Calculated properties

RPBE + Boltzmann transport gives Al3 Zr4 (No. 191) (remark: the same calculation in r2SCAN missed its lab check) an EMFP at 295 K, ∥ a (ρλ product / phonon-limited resistivity) of 6.40 nm, an electron mean free path λ along c at 295 K, from the ρλ product and the phonon-limited resistivity of 7.27 nm, an electron mean free path along [100], weighted by contribution to the current, at 295 K of 7.20 nm and a c-axis electron mean free path at 295 K (current-weighted average) of 7.76 nm.